First-principles data

a single oxygen vacancy near the interface between (100)-oriented orthorhombic HfO₂ and the amorphous SiO₂ beneath it (5.0 Å into the amorphous SiO2 from interface 1, total charge 0, reaction: Si-Si + H2O → Si-OH + H-Si) was studied in r²SCAN (remark: one path at one site in one model; may include a change elsewhere in the stack; the products have a lower arrangement; the start differs between HSE06 and r2SCAN; only H's modes are counted, with one too many at the saddle; not checked against measurements), where its forward-barrier shift from zero-point motion with hydrogen equals -0.069 eV, its ZPE correction to the forward barrier (D) equals -0.049 eV, its ZPE correction to the reverse activation energy (H) equals -0.001 eV, its zero-point contribution to the barrier of the back reaction with deuterium equals 0.000 eV, its change in reaction energy due to zero-point energy, for hydrogen equals -0.069 eV and its ZPE correction to the reaction energy (D) equals -0.048 eV.

a single In adatom at a B step (with a triangular microfacet) of Pt(111) was studied in RPBE (remark: the same calculation in r2SCAN+rVV10 missed its lab check on barriers), where its step-edge diffusion barrier (hopping along the step's foot) equals 0.188 eV.

Within r²SCAN, an O atom (bonded to 3 Ga; 2.44 Å from the defect) at interstitial H (charge -1; as H on metal; nearest metals Ga at 1.6 Å, Ga at 2.0 Å, Ga at 2.9 Å, Ga at 3.0 Å and In at 3.1 Å) in a-In-Ga-O (cation ratio In:Ga = 1:2) (remark: such values missed their lab check; a learned potential made the glass; usually not the lowest form at this charge; the sign means little, as η is near 1) is found to have an electric quadrupole coupling constant C_Q of the O-17 nucleus of -4.91 MHz and an asymmetry parameter of the nuclear quadrupole interaction of 0.97.

The Zr_{Si}–Kᵢ complex in α-quartz SiO₂ (charge +1, atom: K with 8 O at 2.43 to 2.96 Å and 5 Si at 2.99 to 3.13 Å, part of the defect) was studied in r²SCAN, where its QTAIM atomic charge of K in the ground state equals 0.83 e.

Within r²SCAN, Y_{Si} in beta-SiC (defect charge +1, spin magnetic moment 2 μ_B) is found to have an Y-C bond length (2 nearest C atoms) of 2.21 Å, an Y–C bond-stretching stiffness for each of the 2 C atoms closest to Y of 10.6 eV/Å², an Y–C distance (3rd to 4th nearest C atoms) of 2.24 Å and an Y–C stretching force constant for the 3rd to 4th nearest C atoms of 8.8 eV/Å².

A surface Rh atom (bonded to H and 9 Rh, and to N of the adsorbate; 0.1 Å above the adsorbate-free surface's top heavy atom) beside the adsorbed product of the step NH2* → NH* + H* (earlier: NH2 is adsorbed alone) on clean (111) surface of rhodium (surface coverage 1.01 nm⁻²) was studied in PBEsol ΔSCF on r²SCAN+rVV10 geometries (remark: the product may have lower forms), where its binding energy of the Rh 3d5/2 photoemission line (zero at the Fermi level, calibrated using one measured line) equals 307.15 eV and its E_B(Rh 3d5/2) − E_B(substrate Rh 3d5/2) equals -0.07 eV.

The In_{Hf}–Zr_{Hf} complex in monoclinic HfO₂ (P2₁/c) (q = -1) was studied in r²SCAN (remark: such values missed their lab check), where its initial-state O 1s core-level binding energy shift relative to the pristine crystal for an atom 3.0 Å from the defect center (higher value of 2 inequivalent site types at that distance) equals -0.20 eV, its O 1s E_B(defective) − E_B(pristine) in the initial-state picture for an atom 3.3 Å from the defect centre equals -0.42 eV, its O 1s E_B(defective) − E_B(pristine) in the initial-state picture for an atom 3.7 Å from the defect centre equals -0.26 eV, its O 1s E_B(defective) − E_B(pristine) in the initial-state picture for an atom 3.8 Å from the defect centre equals -0.17 eV, its initial-state O 1s core-level binding-energy shift relative to the perfect crystal (single atom 4.1 Å from the defect center, lower value of the 2 inequivalent sites at that distance) equals -0.26 eV and its initial-state O 1s core-level binding energy shift relative to the pristine crystal for an atom 4.1 Å from the defect center (higher value of 2 inequivalent site types at that distance) equals -0.18 eV.

adsorbed CHCCHCHCC on the Al-terminated ZrAl₃(110) slab in the D0₂₃ structure was studied in rev-vdW-DF2, where its shortest adsorbate-to-substrate C–Al bond distance equals 2.00 Å, its shortest adsorbate-to-substrate C–Zr bond distance equals 2.38 Å, its longest C–C bond in the adsorbed species equals 1.46 Å and its longest C–H bond in the adsorbed species equals 1.11 Å.

Within rev-vdW-DF2, Hf(NH₂)F₂* → Hf(NH)F₂* + H* on Hf/N-terminated HfN(100) (remark: this method puts whole depositions too far uphill) is found to have a reaction energy relative to isolated adsorbed species, without coadsorbate interactions of -0.22 eV.

the first transition state in the aqueous oxidation of the Si-Si bond of SiH3-SiH3 (a cluster model of silicon) by HO2⁻ (2 further explicit waters, etchant at 1 mol/L, multistep oxidation; at this point: Si-O forms) was studied in ωB97M-V/SMD//B3LYP-D4, where its Wiberg bond index (WBI) for the Si-Si bond to the departing group equals 0.99, its central Si atomic charge (IAO) equals 0.36 e and its net atomic charge of the leaving Si from IAO population analysis equals 0.45 e.

the aqueous reaction of water with the SiGe model cluster Ge(OH)F₂-SiH₃ that breaks the Ge–Si bond (3 additional explicit water molecules, pure water, associative mechanism) was studied in PBE0-D3(BJ)/SMD//B3LYP-D4 (remark: this method missed its lab check), where its Gibbs free energy of the reactant complex relative to the separated reactants at 25 °C equals 15.3 kJ mol⁻¹, its relative Gibbs energy of TS1 (Ge-O bond forming and H transfer, 25 °C, separated reactants taken as zero) equals 48.6 kJ mol⁻¹, its ΔG(separated reactants → intermediate adduct) at 25 °C equals 21.1 kJ mol⁻¹, its ΔG(separated reactants → TS2) for Ge–Si bond cleavage with transfer of hydrogen at 25 °C equals 185.8 kJ mol⁻¹ and its relative Gibbs energy of the post-reaction complex (25 °C, separated reactants as zero) equals 16.2 kJ mol⁻¹.

Within r²SCAN on HSE06 geometries, In on Sn's site next to interstitial H in rutile SnO2 (P42/mnm) (charge +1, spin 1/2, about C1 symmetry, nucleus: In with 6 O at 2.06 to 2.31 Å, part of the defect, 2.3 Å from the atom with the most spin) is found to have a ¹¹⁵In nuclear quadrupole coupling constant of 201 MHz and a spin density integrated over the atom's Voronoi cell of -0.005 electrons.

Within HSE, the V_{Ge}–Fᵢ complex in diamond-cubic Ge (Fd-3m) (at the measured lattice, charge -1, spin 1, about Cs symmetry, nucleus: Ge with 3 Ge at 2.45 to 2.50 Å and 1 F at 2.74 Å, with the most spin, mean of 2 alike) (remark: the ground state is unsure; probably depends on the cell's size; the isotropic part lacks core polarization) is found to have an isotropic ⁷³Ge hyperfine constant of -120 MHz and a b(⁷³Ge) (hyperfine tensor with A∥ = a + 2b) of -7.37 MHz.

Within PBEsol on HSE06 geometries, Y on Ge's site next to interstitial H in alpha-quartz GeO2 (P3121) (charge +1, spin 1/2, about C1 symmetry, nucleus: O with 1 Ge at 1.79 Å and 1 Y at 3.03 Å, with the most spin) (remark: a lower, rearranged state exists) is found to have a ¹⁷O hyperfine coupling (A_xx + A_yy + A_zz)/3 of -18.7 MHz, an anisotropic ¹⁷O hyperfine coupling constant b (A∥ = a + 2b) of -117 MHz, a ¹⁷O nuclear quadrupole coupling e²Qq/h of -11.5 MHz and a spin density integrated over the atom's Voronoi cell of 0.816 electrons.

Within LAK on r²SCAN geometries, a Ga atom (bonded to 4 O; 3.38 Å from the defect) at an O vacancy (charge 0; the missing O was bonded to 1 In, 1 Ga and 1 Zn; nearest metals Ga at 1.7 Å, Zn at 1.7 Å, In at 2.2 Å, In at 3.0 Å and Zn at 3.3 Å) in amorphous 2:1:3 indium-gallium-zinc oxide (remark: such values missed their lab check; a learned potential made the glass) is found to have a ⁷¹Ga quadrupolar coupling constant C_Q of 18.6 MHz.

Within HSE06-D3(BJ)//r²SCAN+rVV10, the etch step (*Si)GeCl3 + HF(g) + H2O(g) → *SiH + GeCl3F(g) + H2O(g) (HF breaking the last Ge-Si back bond, with H2O as the proton's relay) on (111)-oriented silicon in which every top surface atom carries one H atom (lateral cell size: 1.15 nm²) (remark: r2SCAN+rVV10 missed its lab check on barriers) is found to have an E_a (from the adsorbed state) of 2.96 eV, a transition-state energy relative to the separated reactants of 2.18 eV and an E(TS) − E(adsorbed products) of 2.12 eV.

Within r²SCAN, a Zn atom (bonded to 4 O; 3.74 Å from the defect) at an O vacancy with one H 4.2 Å away (charge -1; as H on metal; the missing O was bonded to 4 Zn; the metals nearest to the vacant site are Zn at 1.5 Å, Zn at 1.7 Å, In at 2.1 Å, Zn at 2.7 Å and Zn at 3.3 Å) in amorphous 1:1:4 indium-gallium-zinc oxide (remark: not checked against measurements; a learned potential made the glass; it may ionize in a larger cell; metals trap two of the electrons, and in HSE06 such forms are almost never as stable as charge +1; without the cell's charged background, about 0.2 eV higher per unit of positive charge; with the core hole its sign may differ) is found to have an initial-state zinc 1s core-electron binding energy minus its mean value in the film without defects of 0.03 eV and a ΔE_B(Zn 1s, initial state) with respect to the same site in the defect-free cell of 0.01 eV.

outward diffusion of F at the Si-terminated C49-TiSi2(021) surface (axes a < c < b, 1.2 F atoms/nm², from its most stable site up to 2.37 Å deep to that on the surface) was studied in RPBE on rescaled rev-vdW-DF2 geometries (remark: not checked against measurements; the real surface would probably be partly covered by its own adatoms; a host atom moved far off its site; metastable, as a structure with a displaced host atom lies lower), where its overall barrier height excluding zero-point energy equals 0.22 eV.

Within HSE, a Si vacancy near the interface of nitrided SiO2 on Si0.75Ge0.25(110) strained to Si (in Si₀.₇₅Ge₀.₂₅, 2.7 Å off interface 1, site with 2 Ge and 2 Si bonds, E_F − E_VBM(Si₀.₇₅Ge₀.₂₅) = 0, Si as reservoir) (remark: one site in one model; a nearby site is lower; a lower state of another sort isn't counted; the defect moves or rebonds away from this site; includes a wider rearrangement of the stack; its rebonding leaves an atom further out short of a bond; not checked against measurements) is found to have an E_form(q = 0) of 2.96 eV.

Within rev-vdW-DF2 on r²SCAN+rVV10 geometries, one NH3 molecule in amorphous SiO_x (x = 1.75) in a supercell of composition Si₄₀O₇₀ (at one cell's bottleneck, in a ring of 8 Si and 7 O atoms, centred 2.39 Å from the nearest atom of the undisturbed glass, closest contact H to O 1.98 Å) (remark: not checked against measurements; the glass is a bond-switching model) is found to have a permeation barrier (highest point on the lowest-barrier path through the glass, relative to the free gas) of 0.37 eV and an E_TS − E_min for diffusion (TS: highest point of the easiest path through the glass, min: lowest-energy site) of 0.94 eV.

Ni guest atoms at the symmetric (11-24)[1-100] tilt boundary of hcp Ru (1.55 solute atoms/nm²) was studied in RPBE (remark: the same calculation in r2SCAN missed its lab check), where its energy change on moving the solute from its most stable bulk Ru site to the most stable segregation site (negative if bound) equals -0.34 eV.

An In atom (neighbours O at 2.13, 2.16, 2.18, 2.21 and 2.61 Å; H at 1.81 Å; nearest metal In at 3.24 Å; 1.81 Å from the defect) at interstitial H (charge -1; as H on metal; nearest metals In at 1.8 Å, In at 1.9 Å, In at 3.0 Å, In at 3.4 Å and Zn at 3.7 Å) in a-In-Zn-O (cation ratio In:Zn = 2:1) was studied in r²SCAN ΔSCF (remark: not checked against measurements; a learned potential made the glass; usually not the lowest form at this charge; includes a lasting rearrangement of the glass; without the cell's charged background, about 0.2 eV higher per unit of positive charge), where its core-electron binding energy shift ΔCEBE of In 3d from the In mean in the defect-free film equals 0.07 eV.

Within HSE, Ge on P's site in zinc-blende InP (F-43m) (charge 0, spin 1/2, about C1 symmetry, nucleus: In with 3 P at 2.56 to 2.58 Å and 1 Ge at 2.58 Å, 2.58 Å from the atom with the most spin) (remark: sensitive to the k-mesh) is found to have a spin density integrated over the atom's Voronoi cell of 0.004 electrons, a s-projected spin magnetization within the atom's PAW sphere of -0.003 electrons, a net p-electron spin within the atom's projector augmented-wave sphere of 0.001 electrons and a d contribution to the site's PAW-sphere spin magnetisation of 0.008 electrons.

Within r²SCAN+rVV10, a lone O ad-atom on Al(100) (remark: not checked against measurements; one such structure, met by chance) is found to have an adsorption energy of the atom from vacuum, after it has incorporated into or reconstructed the surface of -6.913 eV.

Within LAK on r²SCAN geometries, an O atom (bonded to 3 In and 1 Zn; 3.91 Å from the defect) at an O vacancy holding two H (charge +2; as one H on metal and a hydroxyl; the missing O was bonded to 1 In, 1 Ga and 1 Zn; nearest metals Zn at 1.9 Å, Ga at 1.9 Å, In at 2.3 Å, Ga at 3.3 Å and In at 3.7 Å) in amorphous 3:2:1 indium-gallium-zinc oxide (remark: such values missed their lab check; a learned potential made the glass; the sign means little, as η is near 1) is found to have an electric quadrupole coupling constant C_Q of the O-17 nucleus of 2.30 MHz.

Within RPBE on r²SCAN+rVV10 geometries, the short-circuited Ru(0001)/Pca2_1-HfO₂(111)/Ru(0001) heterostructure (6 cation planes thick, hcp Ru strained to fit the film, abrupt single-domain model, polarization counted from cubic fluorite, with 1/2 N added for each outermost cation at its top interface, polarized away from the top interface) (remark: the same calculation in HSE06 missed its lab check) is found to have an electron barrier Φ_e at the interface with negative bound polarization charge of 2.31 eV, a Schottky barrier for electrons Φ_Bn (P toward the contact) of 2.14 eV, a Schottky barrier for holes Φ_Bp (P away from the contact) of 2.23 eV and a hole barrier height for polarization directed toward the interface of 2.39 eV.

The band of the Al-O stretch of OH bonded to two Al (mixed with the symmetric Mo-F stretch of F bonded to Mo; 3 modes per cell) at the reacting site after the step O-H* + MoF6 → O-MoF5* + HF on hydroxylated α-Al₂O₃(0001) (15.3 bridging OH/nm²) (slab model with a cell area of 1.4 nm²) was studied in rev-vdW-DF2 (remark: such values missed their lab check in r2SCAN+rVV10; the product may have lower forms; less sure, as it couples to atoms that were held), where its intensity-weighted band center in the harmonic approximation equals 680 cm-1.

An O atom (bonded to 2 In and 2 Ga; 4.00 Å from the defect) at interstitial H (charge -1; as H on metal; nearest metals Ga at 1.5 Å, In at 2.5 Å, Ga at 2.6 Å, Ga at 3.1 Å and In at 3.4 Å) in a-In-Ga-O (cation ratio In:Ga = 2:1) was studied in r²SCAN (remark: not checked against measurements; a learned potential made the glass; usually not the lowest form at this charge; includes a lasting rearrangement of the glass; without the cell's charged background, about 0.2 eV higher per unit of positive charge; with the core hole its sign may differ), where its initial-state oxygen 1s core-electron binding energy minus its mean value in the film without defects equals 0.35 eV and its ΔE_B(O 1s, initial state) with respect to the same site in the defect-free cell equals -0.06 eV.

Within PBEsol ΔSCF on r²SCAN+rVV10 geometries, an F atom (in FXe; bonded to Xe) of reacted XeF2 (split into FXe (on O) and F (on Zn)) on wurtzite ZnO(10-10) bearing 11.9 F per nm² after fluorination (surface coverage 0.75 nm⁻²) (remark: not checked against measurements; the surface is metastable, as it has a lower form; other products may be lower; less sure, as electrons probably drifted into a level that the hole pulls down) is found to have a F 1s XPS chemical shift referenced to the F atom bonded to Xe in the free XeF₂ molecule of -1.52 eV.

An O atom (neighbours Ga at 1.82 Å (which has 4 O), Ga at 1.87 Å (5 O), Ga at 2.03 Å (5 O); 2.81 Å from the defect) at an O vacancy (charge 0; the missing O was bonded to 1 In and 2 Ga; nearest metals Ga at 1.8 Å, In at 1.8 Å, Ga at 2.6 Å, Ga at 3.3 Å and Ga at 3.3 Å) in amorphous 1:4:1 indium-gallium-zinc oxide (broadened by 1 eV, energy scale aligned to the experimental peak of ZnO) was studied in LAK with a full core hole on r²SCAN geometries (remark: such values missed their lab check; a learned potential made the glass), where its X-ray absorption onset E_onset at the O K edge (0.25 Mb criterion) equals 532.50 eV, its O K-edge XAS centroid (528–548 eV) equals 538.83 eV, its O K-edge XANES peak energy (peak 1 of 4) equals 535.4 eV, its energy of the 2nd of 4 peaks in the O K-edge XANES equals 538.2 eV, its oxygen K-edge NEXAFS peak position (3rd peak out of 4) equals 540.7 eV and its energy position of peak 4 of 4 in the O K-edge X-ray absorption near-edge structure equals 545.9 eV.

Within transition-state theory on rev-vdW-DF2 on r²SCAN+rVV10 geometries, one HF molecule in amorphous As2Se3 (remark: not checked against measurements; a learned potential made the glass; uncertain by an order of magnitude or more; a real film may be far more permeable; in some cells a lower path may be missing, or the gas only turns or shifts at the saddle) is found to have a log₁₀[P/(mol m⁻¹ s⁻¹ Pa⁻¹)] for the dilute gas at 200 °C, 5-cell median of -17.5 and a log₁₀[P/(mol m⁻¹ s⁻¹ Pa⁻¹)] for the dilute gas at 400 °C, 5-cell median of -16.7.

Within HSE06 on r²SCAN geometries, an In atom (neighbours O at 2.10, 2.16, 2.17 and 2.36 Å; H at 1.85 Å; nearest metal Zn at 2.96 Å; 1.85 Å from the defect) at an O vacancy with one H 3.6 Å away (charge -1; as H on metal; the missing O was bonded to 3 In and 1 Zn; the metals nearest to the vacant site are In at 1.7 Å, In at 2.0 Å, In at 2.3 Å, In at 3.5 Å and In at 3.9 Å) in amorphous 10:1:1 indium-gallium-zinc oxide (remark: such values missed their lab check, which had only other elements; a learned potential made the glass; it may ionize in a larger cell; metals trap two of the electrons, and in HSE06 such forms are almost never as stable as charge +1) is found to have a C_Q(¹¹⁵In) of -139 MHz and an asymmetry parameter of the nuclear quadrupole interaction of 0.68.